{"compound": "Si(100)-(2×1), with one Cl on each dimer atom", "system": "recoil ejection of SiCl from the surface, kick along the outward normal to the group SiCl as a whole, which has 3 Si-Si bonds to the surface and whose Si lies 1.94 Å below the highest atom, 1.18 nm² cell at 0 K, one trajectory after a recoil of 9.525 eV", "method": "r²SCAN molecular dynamics", "rise of the SiCl (at 9.72 fs) [Å]": 0.51, "rise of the SiCl (at 20.2 fs) [Å]": 1.01, "rise of the SiCl (at 33.86 fs) [Å]": 1.55, "rise of the SiCl (at 50.64 fs) [Å]": 2.07, "rise of the SiCl (at 69.3 fs) [Å]": 2.55, "rise of the SiCl (at 91.64 fs) [Å]": 3.03}